crystal & space group & case & functional & remark & electron band mass [mₑ] & experiment \\
\hline
LiLa2AgO2Te2 & P-4m2 & - & GGA-PBEsol & - & 0.84 & - \\
Cu$_{2}$CdSiTe$_{4}$ & #40 & - & PBEsol+D3(BJ) & doubtful & 0.23 & - \\
Sn$_{2}$GeSiO$_{8}$ & #82 & - & MS2 & - & 0.22 & - \\
Ba$_{2}$AlNbO$_{6}$ & #225 & - & rSCAN & doubtful & 1.03 & - \\
Cs2AgBiCl6 double perovskite & Fm-3m & -2.25% biaxial strain in the (001) plane & r2SCAN meta-GGA & - & 0.38 & - \\
SnSi$_{2}$O$_{6}$ & #21 & - & r2SCAN meta-GGA & - & 0.62 & - \\
β-SnS & #63 & ε$_{biax}$ = +2% in the (010) plane & optB88-vdW & doubtful & 0.15 & unstrained SnS (orthorhombic, Pnma): electron mass = 0.45 m_e (density-of-states) \\
IrYF6 & R-3 & - & GGA-PBEsol & doubtful & 1.15 & - \\
La$_{2}$SeO$_{5}$ & #39 & - & rVV10 & - & 2.50 & - \\
K$_{3}$Ag$_{2}$AuAs$_{2}$ & #1 & - & r2SCAN meta-GGA & - & 0.27 & - \\
KBe$_{2}$BO$_{3}$H$_{2}$ & #155 & with the lattice vectors of KBe$_{2}$BO$_{3}$F$_{2}$ & SCAN & - & 0.73 & - \\
RbPbI$_{3}$ & #167 & - & r2SCAN meta-GGA & doubtful: the result may have an error that comes from the set-up or the analysis & 0.29 & - \\
Li$_{2}$V$_{2}$Se$_{3}$S & #156 & - & GGA-PBEsol & - & 0.98 & - \\
RbNiO$_{6}$I & #149 & under 3 GPa & GGA-PBEsol & - & 2.59 & - \\
C$_{6}$H$_{6}$IP & #11 & uniaxial strain ε = -2.4% along [010] & optB88-vdW & - & 1.17 & - \\
RbKLiP & #11 & - & GGA-PBEsol & - & 0.19 & - \\
Mo3WTe8 & Imm2 & +1.5% biaxial strain in the (010) plane, other dimensions held & MS2 & - & 0.73 & - \\
BiS2 & C2/m & -1.6% uniaxial strain along [001] & rev-vdW-DF2 & - & 0.35 & - \\
NaLi$_{2}$Rh$_{3}$S$_{6}$ & #148 & uniaxial strain ε = +1.6% along [0001] & HSE06 hybrid DFT & - & 0.56 & - \\
In3AlAs2Sb2 & P3m1 & - & MGGAC & - & 0.10 & - \\
BaPb4Se5 & Immm & - & r2SCAN meta-GGA & doubtful & 0.35 & - \\
CuAlS2 & P42/m & - & GGA-PBEsol & - & 0.57 & CuAlS2 (I-42d): electron mass = 0.12 m_e (single crystal, exciton reflectivity analysis) \\
KRb2Ag3O6 & C2/m & C2/m site ordering, fraction of unlike pairs = 67% & MVS & - & 0.82 & - \\
tetragonal CHN & - & under 2 GPa & r²SCAN+rVV10 & - & 1.27 & - \\